Simulation summary

| Compound | Space group | Functional | Shortest Mo–neighbor distance in the first coordination shell [Å] | Longest Mo–neighbour distance in the first coordination sphere [Å] |
|---|---|---|---|---|
| WMoO6 | P21/m | rev-vdW-DF2 | 1.683 | 2.100 |